Calculated properties

Q: What does DFT (r2SCAN) give for an O atom (bonded to 3 In and 1 Zn; 3.31 Å from the defect) at interstitial H (charge +1; as a hydroxyl; nearest metals Zn at 2.3 Å, In at 2.4 Å, In at 2.5 Å, Zn at 2.6 Å and In at 3.0 Å) in amorphous In-Ga-Zn oxide (In:Ga:Zn = 5:1:6) (remark: such values missed their lab check; a learned potential made the glass)?
A: The ¹⁷O quadrupolar coupling constant C_Q is -3.59 MHz and the electric-field-gradient (EFG) asymmetry η is 0.71.

Q: What does r2SCAN+rVV10 give for the reaction SnH4(g) → SnH3* + H* (dissociative adsorption; SnH3 goes to the Si adatom and H to the Si rest atom) at an adatom and the nearest rest atom (bare Si and bare Si) on clean Si(111)-(2×2) with adatoms (A = 1.54 nm² per surface cell) (remark: not checked against measurements; other bonds change too; the product isn't quite the equation's)?
A: The reaction energy relative to the separated reactants is -1.22 eV.

Task: estimate the RPBE//rev-vdW-DF2 result for the reaction 2 NH2* → NH3* + NH* on N/Ti-terminated TiN(100).
Answer: ETS − EIS, with the reactants adsorbed separately as the initial state 0.46 eV

Q: What does r2SCAN+rVV10 give for polar orthorhombic (Pca21) Hf0.5Zr0.5O2 with Gd on 6.25% of the cation sites, Ga on 6.25% of the cation sites and compensating vacancies on 3.12% of the O sites (stress-free, one quasi-random Hf14Zr14Gd2Ga2O62 cell, uniform polarization reversal with oxygen crossing the cation planes, through Pbcm) (remark: includes an atom's hop to another site)?
A: The mean anion displacement relative to the cations is 0.765 angstrom and the effective anion charge averaged over the switching path is -2.02 e.

Q: What does r2SCAN+rVV10 give for a bilayer of α-In2Se3-type Ga2S3 (fourfold side down) on α-In2Se3-type Ga2S3 (fourfold side up) in AcBbA BaAcB stacking (sites lettered from the bottom, anions in capitals) (remark: not checked against measurements)?
A: The E_VBM − E_vac(top) at 0.31 of the way from Γ to M is -7.159 eV, the wavefunction weight on layer 1 from the bottom at the valence band edge Ev is 50 %, the wavefunction weight on layer 2 from the bottom at the valence band edge Ev is 50 %, the conduction band edge at a fraction 0.92 of the Γ→M path, referenced to the vacuum level above the slab is -5.075 eV, the projected weight of the lowest-energy conduction band state on layer 1 from the bottom is 50 % and the projected weight of the lowest-energy conduction band state on layer 2 from the bottom is 50 %.

Q: What does HSE06-D3(BJ) on r2SCAN+rVV10 geometries give for an anti-aligned van der Waals bilayer of PtS₂ with an AbC bottom layer and a CbA top layer (P⊥ = 2 GPa, sites bottom → top, anions uppercase) (remark: not checked against measurements; sensitive to the layer spacing, which this method didn't relax)?
A: The relative stacking energy (enthalpy) with AbC AcB set to zero is 277.03 meV per unit cell.

Task: estimate the HSE06//r2SCAN+rVV10 result for HCl/a-InGaZnO₄ (coverage 0.9 nm⁻², clean starting surface) (surface area of 1.16 nm² per cell) (remark: one patch of a glass that a learned potential made).
Answer: HOMO level of the slab relative to vacuum -7.83 eV and conduction band edge position of the slab vs. vacuum -4.91 eV

Task: estimate the r2SCAN-D4//ωB97X-D3(BJ) result for the reaction ReOCl(g) + e⁻ → ReCl⁻(g) + O(g) (remark: not checked against measurements; includes a large, rough spin-orbit shift).
Answer: thermodynamic threshold (T = 0 K) 5.54 eV

Task: estimate the DFT (r2SCAN) result for Sr-doped polar orthorhombic ZrO₂ (Pca2₁) with Sr on 3.12% of cation sites and charge-compensating vacancies on 1.56% of O sites (in-plane cell vectors of the polar phase's (001) plane scaled by -3% biaxial strain, own orientation of lowest energy, one special quasi-random Zr₃₁SrO₆₃ cell) (remark: not checked against measurements).
Answer: relative energy (polar Pca2_1 film = 0) -58.3 meV per formula unit

Q: What does PBEsol on HSE06 geometries give for a vacancy of Al in wurtzite AlN (P63mc) (charge -2, spin 1/2, about Cs symmetry, nucleus: N with 3 Al at 1.87 to 1.88 Å, with the most spin)?
A: The isotropic ¹⁴N hfcc is 19.3 MHz, the b(¹⁴N) in A∥ = a + 2b is 27.5 MHz, the quadrupolar coupling constant CQ for nitrogen-14 is 3.76 MHz and the atomic spin population (Voronoi partitioning) is 0.609 electrons.

Task: estimate the r2SCAN+rVV10 result for MoCl₅ adsorbed on the (0001) face of β-Si₃N₄ carrying 6.0 × 10¹⁴ cm⁻² OH and 6.0 × 10¹⁴ cm⁻² NH (molecular adsorption, coverage 0.67 nm⁻²) (remark: the surface is metastable, as it has a lower form; a bond of the surface opens).
Answer: shortest bond from adsorbate Mo to surface O 1.91 angstrom, d_min(H···Cl) for O-H···Cl hydrogen bonds donated by the surface 2.03 angstrom and largest change in Mo-Cl bond length on adsorption 0.246 angstrom

Task: estimate the r2SCAN-D4/SMD//B3LYP-D4 result for the aqueous cleavage of the Si-O bond of SiF2-O in the ring SiF2O(SiH2O)4 (a cluster model of SiO2) by F⁻ (3 additional explicit water molecules, 1 M etchant, associative mechanism) (remark: this method missed its lab check).
Answer: free energy of the product complex with respect to the isolated reactants at 25 °C -9.5 kJ mol⁻¹

Task: estimate the transition-state theory on rev-vdW-DF2//r2SCAN+rVV10 result for the reaction HfCl4 → HfCl3* + Cl* at a full inhibitor layer of 3-hexyne (bound by hexyne → C6H9* + ½ H2; 2.7 per nm²) on bare Cu(111) (1.48 nm² cell, gas at 10 Pa) (remark: not checked against measurements; the inhibitors move aside, over an unknown barrier; the product can fall back, so it assumes a further step that takes 1 s; with estimated vibrations).
Answer: log10 of the net turnover frequency in s⁻¹ at 150 °C, neglecting competing reactions -8.9, log10 of the net turnover frequency in s⁻¹ at 250 °C, neglecting competing reactions -9.6 and log10 of the net turnover frequency in s⁻¹ at 350 °C, neglecting competing reactions -9.9

Task: estimate the RPBE on r2SCAN geometries result for a knocked-on oxygen atom in Al₂O₃ (corundum structure, PKA coordinated by 4 Al, 190-atom supercell, T = 0 K, recoil direction about 3° from [112̄0] and 24° from the direction to a bonded neighbor, impact parameter 0.2 Å with the O atom 4.8 Å ahead, single trajectory at a PKA energy of 42.8 eV) (remark: not checked against measurements).
Answer: stored energy E_stored of the displacement damage after structural relaxation 11.25 eV

Q: What does HISS give for interstitial O near the interface of amorphous Al2O3 on amorphous InGaZnO4 (2.3 Å into the amorphous InGaZnO4 from interface 1, bonded to 2 O at charge +2, bonded to 2 Ga + 1 Zn at charge -2) (remark: one site in one model; includes a wider rearrangement of the stack; the defect moves or rebonds away from this site; the same calculation in HSE06 missed its lab check)?
A: The U_eff = E(q+1) + E(q−1) − 2E(q) at q = +1 is -0.17 eV.

Q: What does r2SCAN+rVV10 give for perovskite-type SrTiO₃ incorporating 1 Sc on the Ti sublattice and 1 H in the interstices per 8 formula units (zero-stress geometry in P1, lowest-energy atomic arrangement found, axes chosen so that apc ≤ bpc ≤ cpc) (remark: not checked against measurements)?
A: The unit cell parameter a is 3.894 angstrom, the unit-cell dimension b is 3.926 angstrom, the lattice parameter c is 3.967 angstrom, the V per formula unit is 60.65 Å^3, the mean octahedron–anion–octahedron bond angle is 169.8 ° and the maximum deviation from 90° of the angles between lattice vectors is 0.1 °.

Q: What does ωB97M-V//r2SCAN+rVV10 give for the reaction HfH* + 3 F* → Hf vacancy + HfHF3(g) at a top Hf atom (originally bonded to 5 F and 1 O) on am-HfO₂ with 6.7 F per nm² of surface (surface area of 1.19 nm² per cell) (remark: not checked against measurements; one patch of a glass that a learned potential made; the surface is metastable, as it has a lower form)?
A: The ΔE_des of the etch product is 4.44 eV.

Q: What does ωB97M-V//ωB97X-D3(BJ) give for the gas-phase dissociative electron attachment e⁻ + TiCl3(OiPr) → TiCl2(OiPr) + Cl⁻ (remark: not checked against measurements)?
A: The thermodynamic threshold (T = 0 K) is 0.23 eV.

Task: estimate the r2SCAN-D4//PBE0-D3(BJ) result for the gas-phase reaction SeHF → Se + HF (remark: not checked against measurements).
Answer: molar enthalpy of reaction, Δ_rH_m, at 298 K 82.0 kJ mol⁻¹

Task: estimate the DFT (r2SCAN) result for polar orthorhombic (Pca21) ZrO2 with Sb on 6.25% of the cation sites and compensating vacancies on 1.56% of the O sites (stress-free, one quasi-random Zr30Sb2O63 cell, uniform polarization reversal with oxygen crossing the cation planes, through Pbcm) (remark: not checked against measurements).
Answer: ΔEsw (switching barrier) 143.0 meV per formula unit, total energy change on polarization reversal with the dopant configuration frozen -0.5 meV per formula unit and ½ΔP on switching, c-axis component 69.8 μC cm⁻²

Task: estimate the rev-vdW-DF2 result for pseudomorphic Mo on Nb(100) (remark: the same calculation in r2SCAN+rVV10 missed its lab check on wetting).
Answer: energy per atom to add ML 1, referenced to strain-free bulk metal (negative if wetting) 0.41 eV, differential formation energy per atom of monolayer 2 (reference: unstrained bulk metal) 0.07 eV, differential formation energy per atom of monolayer 3 (reference: unstrained bulk metal) 0.14 eV, surface energy change Δγ at 1 ML, with the film metal referenced to its bulk 0.60 J m-2, per-atom atomization energy of the first adsorbed monolayer, to free atoms and the bare substrate 6.35 eV and subsurface burial energy of the first monolayer, per atom (negative if burial is favored) -0.55 eV

Task: estimate the HSE06 on r2SCAN+rVV10 geometries result for Hf₀.₅Zr₀.₅O₂:Te (Pca2₁, Te on 6.25% of cation sites) (zero stress, single Hf₁₅Zr₁₅Te₂O₆₄ SQS cell, homogeneous polarization switching with polar and spacer layers interchanged) (remark: not checked against measurements; may be too low, as this method's own top may lie elsewhere; another path to the same state is lower).
Answer: ΔEsw (switching barrier) 47.0 meV per formula unit

Q: What does HSE06 on r2SCAN geometries give for an O atom (bonded to 2 In and 2 Zn at 1.94 to 2.33 Å) in amorphous phase of In-Ga-Zn-O with 2:1:2 cation stoichiometry (quenched, defect-free, sample ID 4) (remark: such values missed their lab check; a learned potential made the glass)?
A: The ¹⁷O quadrupolar coupling constant C_Q is 3.47 MHz.

Q: What does HSE06-D3(BJ)//r2SCAN+rVV10 with a CCSD(T) cluster correction give for the etch step (*O)3SiCl + Cl2(g) → (*O)2SiCl2 + *OCl (Cl2 breaking the Si-O back bond) on SiO₂ (amorphous, OH surface density 4.1/nm²) (initial coordination shell of the reacting Si: 3 O at 1.61, 1.63 and 1.64 Å plus 1 Cl at 2.01 Å, scissile bond 1.64 Å, supercell area 1.45 nm²) (remark: not checked against measurements; one patch of a glass that a learned potential made; one site of one small amorphous model; the surface is metastable, as it has a lower form)?
A: The pre-reaction adsorption energy (negative = favorable) is -0.48 eV and the reaction energy from separated reactants to product is 0.41 eV.